[RPBE//rev-vdW-DF2] CH₂C(CH)O on the (0001) surface of ruthenium (remark: the same calculation in rev-vdW-DF2 missed its lab check): formation energy w.r.t. CH₄(g) + H₂O(g) + H₂(g) = 4.30 eV